## BaAl2Sb2O7 (R32)
r2SCAN+rVV10 results
net spin moment: 0.0 μ_B/atom

## Ga2Ti8GeO21 (Imm2)
B3LYP results
net spin moment: 0.0 μ_B/atom